crystal	space group	system	method	remark	result
3C-silicon carbide	F-43m, cubic	substitutional germanium impurity at the carbon site (GeC)	r2SCAN meta-GGA	-	nearest-neighbour Ge–Si distance, charge state +1 2.16 angstrom; germanium displacement from the lattice site in the +1 charge state 0.05 angstrom; nearest-neighbour Ge–Si distance, charge state 0 2.17 angstrom; germanium displacement from the lattice site in the 0 charge state 0.00 angstrom
alpha-quartz SiO2	P3221	Os on Si's site, in its lowest form at each charge	DD-r2SCAN	the spin is unsure; not checked against measurements	P_min (q = 0), lowest principal value of the elastic dipole tensor Pij (P > 0 for expansion) -2.3 eV; second-largest principal component of the elastic dipole tensor for charge state 0 (positive if the defect expands the lattice) 3.4 eV; maximum eigenvalue of the elastic dipole tensor Pij for q = 0 (positive = expansive) 5.3 eV